Computed values

Compound  System  Theory  E_vac − E_F [eV]
TaWSe₄  V_W (q = 0) center in a sheet, 36-atom simulation cell  DFT (PBE)  5.30